First-principles data

Compound  Symmetry  Functional  Highest phonon energy ħω_max [meV]
Tb2PtAl6Si4  R-3m  r2SCAN  49